DFT results

crystal  symmetry  functional  energy above the convex hull [meV/atom]  cohesive energy (E_coh) [eV/atom]  density [g/cm³]  SOC-corrected formation energy [eV/atom]
Sr2MgPaS5  Cmc21  DFT-r2SCAN  40  5.02  4.39  -2.081